Computed values

| Crystal | Symmetry | Functional | K0 [GPa] |
|---|---|---|---|
| HfZrPtS6 | P3m1 | rVV10 | 44 |